Cu2Fe2Ge4O13 [P21/m] by r2SCAN+U => bulk modulus K 96 GPa
Zr3O3N2 [Cmcm, orthorhombic] by r2SCAN+rVV10 => bulk modulus K 182 GPa
PdSr4O6 [R-3c, rhombohedral] by DFT (r2SCAN) => bulk modulus K 104 GPa
TiCuTlS3 [Cmc2_1, orthorhombic] by r2SCAN+rVV10 => bulk modulus K 39 GPa